formula	symmetry	system	theory	mean density of states in a window of roughly ±0.4 eV centred on EF [states/eV per atom]
IrTaSi	Pnma	Nb-for-Ta substitution, site fraction 1/8	optPBE-vdW	0.327
Ga3In4Sr	P4/mmm	Al-for-Ga substitution (5-fold site), site fraction 1/12	HISS	0.273